First-principles data

Task: estimate the r2SCAN+rVV10 result for C7H17Cl2F3N2O4Pt (#2).
Answer: theoretical direct band gap with SOC 2.56 eV